Computed values

r2SCAN shifted to the HSE06 gap run on Cs2LiHg3F12 [R-3] finished: calculated onset above band gap = 0.03 eV, onset of direct absorption at 10 per μm = 2.37 eV, direct absorption at 589 nm = 0.00 per μm, efficiency of an ideal solar cell 0.5 μm thick by direct absorption = 4.5 %